{"compound": "BiFe2GaO6", "space_group": "No. 15", "method": "r2SCAN+U", "effective mass of electrons [m0]": 2.00}
{"compound": "ordered W0.5Mo0.5Se0.5S1.5", "space_group": "No. 156", "method": "r2SCAN+rVV10", "effective mass of holes in the a–b plane [m0]": 0.65, "c-axis hole effective mass [m0]": 4.8}
{"compound": "Sr2Rh2Ga3", "space_group": "No. 12", "method": "r2SCAN meta-GGA", "elastic shear modulus [GPa]": 34.7, "Young's modulus [GPa]": 90.0, "negative ratio of transverse to axial strain": 0.30, "volumetric mass density [g/cc]": 6.56, "B [GPa]": 71.1, "universal anisotropy index A^U": 1.3}
{"compound": "CuInZrTe3", "space_group": "No. 63", "method": "r2SCAN+rVV10", "average Bader charge of Cu [e]": 0.13, "average Bader charge of In [e]": 0.62, "average Bader charge of Zr [e]": 1.74, "average Bader charge of Te [e]": -0.83}